First-principles data

Formula & Case & Functional & Remark & Result \\
\hline
adsorbate-free Co(0001) & C atom (bonded to 3 H and N; one of 2 alike) of intact adsorbed SiMe3(NMe2), coverage 1.19 per nm² & PBEsol ΔSCF on r2SCAN+rVV10 geometries & its lab check passed, but had no case like this & BE(C 1s) relative to the Fermi edge with single-line experimental calibration 285.41 eV \\
NiSi(010) (clean surface, Pnma indexing, b = shortest axis) & C atom (in C4H10AlO; bonded to 3 H and Al) of reacted AlMe2(OiPr) (split into C4H10AlO (on Ni and Si) and CH3 (on Si)), coverage 0.44 per nm² & PBEsol ΔSCF on r2SCAN+rVV10 geometries & its lab check passed, but had no case like this; the thin slab distorts; the surface is metastable, as it has a lower form; other products may be lower & BE(C 1s) relative to the Fermi edge with single-line experimental calibration 283.43 eV \\
β-Si$_{3}$N$_{4}$ (0001) with surface densities of 6.0 nm⁻² for NH$_{2}$ and 6.0 nm⁻² for NH & C atom (in C8H10O2Ru; bonded to 3 H and C; one of 2 alike) of the adsorbed product of the step Ru(dmbd)(CO)3 → Ru(dmbd)(CO)2* + CO (dmbd = 2,3-dimethylbutadiene), coverage 0.67 per nm² & r2SCAN ΔSCF on r2SCAN+rVV10 geometries & its lab check passed, but had no case like this; the product may have lower forms & carbon 1s ionisation energy referred to the adsorbate-free surface's vacuum level after calibration against a single measured line 289.27 eV \\
α-cristobalite SiO2(101) with 4.9 single silanols per nm² & C atom (in C10H24N3W; bonded to 3 H and C; one of 6 alike) of the adsorbed product of the step O-H* + W(NtBu)2(NMe2)2 → O-W(NtBu)2(NMe2)* + HNMe2, coverage 0.61 per nm² & r2SCAN ΔSCF on r2SCAN+rVV10 geometries & its lab check passed, but had no case like this; the product may have lower forms & carbon 1s ionisation energy referred to the adsorbate-free surface's vacuum level after calibration against a single measured line 289.85 eV \\